First-principles data

Crystal; Symmetry; System; Theory; Remark; Result
the aqueous half-reaction [Ru(C6H4O2)(H2O)4]⁺ + e⁻ ⇌ [Ru(C6H4O2)(H2O)4]; -; ligand, in any protonation state: catecholate; PBE0-D3(BJ)/SMD//B3LYP-D4 with 12 explicit outer waters; the method's mean absolute error on like measurements is 0.19 V; standard-state reduction potential referenced to SHE -0.24 V
free pair of neutral chlorine and thallium atoms; -; lowest electronic state found, head-on collision, by centre-of-mass energy; scalar-relativistic LDA; not checked against measurements; "turning-point distance for a collision energy of 300 eV 0.855 Å; turning-point distance for a collision energy of 1000 eV 0.618 Å; turning-point distance for a collision energy of 3000 eV 0.4326 Å"
non-crystalline SiO2 carrying 4.1 OH per nm² of surface; -; "C atom (in C12H33HfN4; bonded to 3 H and N; C-N 1.48 Å) of reacted Hf(NEtMe)4 (turned into C12H33HfN4 (with H from the slab, on O)), coverage 0.69 per nm²"; r²SCAN ΔSCF on r²SCAN+rVV10 geometries; "its lab check passed, but had no case like this; one small patch, and a learned potential made the glass; the surface is metastable, as it has a lower form; other products may be lower"; C 1s XPS binding energy referred to the vacuum level of the surface before adsorption and calibrated to a single measured peak 290.65 eV
Si(100)-(2×1) with two H atoms per dimer, one at each end; -; "F atom (in F2Si; bonded to Si; one of 2 alike) of reacted SiF2 (inserted into a surface Si-Si bond), coverage 0.85 per nm²"; PBEsol ΔSCF on r²SCAN+rVV10 geometries; "its lab check passed, but had no case like this; other products may be lower"; F 1s XPS binding energy referred to the vacuum level of the surface before adsorption and calibrated to a single measured peak 690.69 eV
Al2O3 on In3GaZn2O8 (both amorphous); -; "Ga atom (bonded to 5 O at 1.85 to 2.01 Å; 1.9 Å from the defect's centre; 0.8 Å into the amorphous In3GaZn2O8 from the interface) at an O vacancy (charge +2; 0.1 Å into the amorphous In3GaZn2O8 from the interface) in a stack"; PBEsol ΔSCF on HSE06 geometries; "atoms' shifts narrowly missed their lab check; one small model of the interface; includes a wider rearrangement of the stack; atoms move off their sites"; "Ga 2p CLS vs. the same atom with the defect absent 0.44 eV; Ga 2p chemical shift due to initial-state effects, relative to the same atom in the defect-free system 0.41 eV; Ga 2p ΔBE, final-state part (with defect minus without, same atom) 0.03 eV"
tellurantimony (Sb2Te3); -; Sb-site Ti, in the growth that favours it most, with chemical potentials relative to the elements of -2.06 eV for Ti and 0 eV for Sb; r²SCAN+rVV10 with HSE06 band edges; "an unsure finite-size correction; not checked against measurements"; "formation energy at the VBM for charge state +1 0.34 eV; formation energy at the VBM for charge state 0 0.56 eV; ΔH_f (E_F = E_VBM + E_g/2) 0.55 eV"
thermal ALD cycle Mo(PF3)6/purge/HI/purge/H2/purge for Mo growth on Mo(110); -; doses: 10 Pa for 2 s then 100 Pa for 10 s then 100 Pa for 10 s, with 5 s purges; a mean-field microkinetic model on r²SCAN+rVV10//rev-vdW-DF2 (worse than guessing on published processes); "this model missed its lab check; no growth of Mo; that may be false, as this functional puts deposition too far uphill"; "net Mo GPC at 200 °C 0.00 atoms/nm²; net Mo GPC at 300 °C 0.00 atoms/nm²; net Mo GPC at 400 °C 0.00 atoms/nm²"
clean W(110); -; "reaction HfCl4 → HfCl3* + Cl* at a full inhibitor layer of 1,2-ethanedithiol (bound by ethanedithiol → C2H4* + 2 S* + H2; 2.0 per nm²), 1.48 nm² cell"; r²SCAN+rVV10; "not checked against measurements; an unconfirmed saddle; the inhibitors move aside, over an unknown barrier"; "ΔE‡ relative to the separated reactants -1.04 eV; E_a from the adsorbed state 0.11 eV; increase in TS energy caused by the inhibitor, relative to the uninhibited surface, each at its best site 1.98 eV"
amorphous InGaZnO4 with a low mass density of 5.53 g cm⁻³; -; "O atom (neighbours Ga at 1.85 Å (which has 4 O), Zn at 1.92 Å (4 O), In at 2.14 Å (5 O), Zn at 2.42 Å (3 O); 2.54 Å from the defect) at an O vacancy (charge 0; the missing O was bonded to 1 Ga and 2 Zn; nearest metals Zn at 1.7 Å, Ga at 1.9 Å, Zn at 2.5 Å, Zn at 3.3 Å and Ga at 3.8 Å), 1 eV broadening, energy scale calibrated to ZnO's measured peak"; r²SCAN with half a core hole; "such values missed their lab check; a learned potential made the glass; it may ionize in a larger cell"; "X-ray absorption onset E_onset at the O K edge (0.25 Mb criterion) 532.15 eV; spectral centroid E_c of the oxygen K-edge absorption in the range 528 to 548 eV 538.70 eV; 1st peak energy in O K-XANES (of 3 peaks) 536.3 eV; energy of the 2nd of 3 maxima in the oxygen K-edge X-ray absorption spectrum 539.0 eV; energy of the 3rd of 3 peaks in the O K-edge XAS spectrum 544.0 eV"
gas-phase reaction SiBr4 + N2H4 → SiBr3NHNH2 + HBr; -; -; PBE0-D3(BJ)//ωB97X-D3(BJ); the same calculation in ωB97M-V missed its lab check on activation energies; enthalpy barrier at 298 K with respect to the free reactants on the singlet potential energy surface 27.7 kJ/mol
the gas-phase dissociative electron attachment e⁻ + ZnMe(iPr) → ZnMe + iPr⁻; -; -; ωB97M-V//ωB97X-D3(BJ); not checked against measurements; 0 K thermochemical threshold energy 2.94 eV
the reaction AlH(CH3)2F* → AlH(CH3)2* + F* on Al-terminated Al3Ti(110); -; -; optB88-vdW//rev-vdW-DF2; this method puts whole depositions too far uphill; ΔE of reaction with adsorbates at infinite separation 0.48 eV
an O vacancy near the interface of Si4O5N2 on Si(001); -; 1.9 Å into the amorphous Si4O5N2 from interface 1, total charge 0, reaction: among the atoms of Si-Si + H2O, a step that breaks Si-Si and O-H and forms Si-H and Si-H; DFT-r2SCAN; "one path at one site in one model; not checked against measurements"; ΔE = E_final − E_initial 0.14 eV
initially clean monoclinic HfO2(-111) with 1.5 HF per nm² adsorbed; -; 1.31 nm² cell; r²SCAN+rVV10; -; number of cleaved back bonds in the supercell 0.0
Ru(0001)-(2×2) with 0.25 ML of O in hcp sites; -; "surface O atom (bonded to 3 Ru, and to Al of the adsorbate; 0.1 Å above the adsorbate-free surface's top heavy atom) beside intact adsorbed Al(NMe2)3, coverage 0.99 per nm²"; r²SCAN on r²SCAN+rVV10 geometries; -; "Bader atomic charge q(O) in the electronic ground state -1.20 e; Bader charge on core-ionised O, counting the hole's positive charge -0.82 e"
formation of cyclo[C(CH3)CH2CH2CHCH]* and H* from cyclo[C(CH3)CH2CH2CH2CH]* on the Ir(211) facet; -; -; RPBE//rev-vdW-DF2; -; "E_a from the adsorbed reactant 0.31 eV; energy of the activated complex relative to the reactant in the gas phase -0.55 eV"
CuAl2; I4/mcm; I trapped at a vacancy of Cu, I next to 3 Cu and 10 Al, one Al atom moved from its own site to a site of Cu; DFT-r2SCAN; -; "I vibrational energy ħω (lowest of three modes, frozen host lattice) 11 meV; energy quantum of the second-highest of the three localised iodine vibrations with the host held fixed 13 meV; vibrational quantum hν of I in a rigid host (stiffest of three modes) 16 meV"
PdCu4; P42/m; r2SCAN structure; LAK; -; "ballistic-limit conductance per cross-sectional area, current crossing the (001) plane 0.844 ×10¹⁵ S/m²; ballistic-limit conductance per cross-sectional area, current crossing the (100) plane 0.748 ×10¹⁵ S/m²; ballistic-limit conductance per cross-sectional area, current crossing the (110) plane 0.752 ×10¹⁵ S/m²; ballistic-limit conductance per cross-sectional area, current crossing the (101) plane 0.774 ×10¹⁵ S/m²; ballistic-limit conductance per cross-sectional area, current crossing the (111) plane 0.753 ×10¹⁵ S/m²"
RuSi; #221; interstitial C atom, most stable site, C next to 2 Si and 4 Ru, C taken from CH4 with release of H2; PBEsol on rescaled r²SCAN geometries; not checked against measurements; "solution energy E_sol excluding zero-point energy 4.74 eV; impurity solution energy after r2SCAN zero-point correction 4.22 eV"
Ga0.75Sc0.25N:Lu (16.7 cat%), layered hexagonal structure with the layers fixed flat; -; stress-free, one quasi-random Ga28Sc12Lu8N48 cell; HSE06 on r²SCAN+rVV10 geometries; this method missed its lab check; calculated energy gap (counting any defect levels) 2.47 eV
amorphous Ga-Zn oxide (Ga:Zn = 1:1); -; O atom (bonded to 2 Ga and 1 Zn at 1.85 to 1.95 Å) (the lower in coupling of 2 such), defect-free, quenched sample 1; r²SCAN with semicore states; "such values missed their lab check; a learned potential made the glass"; oxygen-17 quadrupolar coupling C_Q -3.08 MHz
single Cu adatom on bare W-terminated WC(0001); -; -; r²SCAN+rVV10; -; "shortest adatom–W bond length at the saddle point of the hop with the lowest activation energy 2.48 Å; vertical distance above the clean surface's outermost atom at the saddle of the minimum-barrier hop 1.97 Å; Bader charge at the saddle point of the lowest-barrier hop -0.20 e; abs(μ_spin) on the adatom (Hirshfeld, easiest-hop saddle) 0.00 μB"
aqueous Si-Cl bond hydrolysis in the halogen-etched Si model cluster SiH2(SiH3)-Cl; -; 3 further explicit waters, in pure water, associative path; r²SCAN-D4/SMD//B3LYP-D4; "this method missed its lab check; no saddle was found, so a constrained structure stands in for it"; free energy of the Si–O bond-forming transition state TS1 relative to the isolated reactants at 25 °C 23.3 kJ/mol
the gas-phase dissociative electron attachment e⁻ + Sb(vinyl)3 → Sb(vinyl)2⁻ + C2H3; -; -; ωB97M-V//ωB97X-D3(BJ); not checked against measurements; 0 K thermochemical threshold energy 1.41 eV